Simulation summary

DFT-r2SCAN run on anti-Ruddlesden-Popper Sr4Sb2O in I4/mmm finished: net magnetization = 0.00 μ_B/atom
DFT-r2SCAN run on NaMgAs in F-43m finished: crystallographic density Dx = 2.96 g/cm^3, decomposition energy (negative if stable) = 83 meV per atom, cohesive energy = 2.59 eV atom⁻¹
r²SCAN+DMFT at 600 K with a fixed double counting run on intermetallic Mn₄Al₅ in C2/m, double counting: fixed, bands: r2scan, kelvin: 600 finished: DMFT magnetic-ion character of the band-edge states (lesser of the two edge values, 0 if there is no gap or a broad band defines it) = 0.00 %
derived from the RPA on the volume (on PBEsol's orbitals) run on monoclinic NaS₂Sb finished: ρ_RPA = 3.65 g/cm^3; vs expt.: NaS2Sb (β, NaCl type, high-temperature modification, Fm-3m): density = 3.54 g/cm³ (directly measured, not X-ray density)
DFT-r2SCAN run on Cr2C in Pbcn, no spin finished: calculated VBM–CBM gap = 0.00 eV
the RPA on formation and cohesion (on r²SCAN's orbitals) run on AsBePSi in Cc finished: compound formation energy from RPA total energies = -0.40 eV atom⁻¹, atomisation energy per atom within the random phase approximation (RPA) = 3.85 eV atom⁻¹
r²SCAN+U fit to orders run on BaCoO₂ (barium cobalt oxide) in P3₁21, transition: Néel finished: mean-field Néel temperature T_N from energy mapping = 281 K, Curie–Weiss temperature ΘCW from exchange parameters fitted to magnetic orderings = -302 K, magnon bandwidth from energy mapping = 48 meV, magnon velocity from energy mapping = 16.3 km/s
DFT-r2SCAN run on CaMgSi (calcium magnesium silicide) in P4/nmm finished: formation energy from the elements = -0.48 eV atom⁻¹
DFT-r2SCAN run on Co₂O₅Zn in C2/m finished: net magnetization = 0.00 μ_B/atom
r²SCAN+DMFT at 600 K with a fixed double counting, paramagnetic run on CsCl-type BeTi finished: paramagnetic DMFT band gap = 0.0 eV, m*/m_band (DMFT) = 1.17, instantaneous local moment from dynamical mean-field theory = 1.675 Bohr magnetons
DFT-r2SCAN run on intermetallic MnFeGa(101̄1) surface in P6₃/mmc finished: surface energy γ = 1.81 J m⁻²
DFT-r2SCAN run on B₂C₃Th₃ in P2/m finished: crystallographic density Dx = 9.66 g/cm^3, decomposition energy (negative if stable) = 4 meV per atom, cohesive energy = 7.17 eV atom⁻¹, density of states at the Fermi energy = 0.30 per eV per atom; vs expt.: density = 9.94 g/cm³ (from unit cell)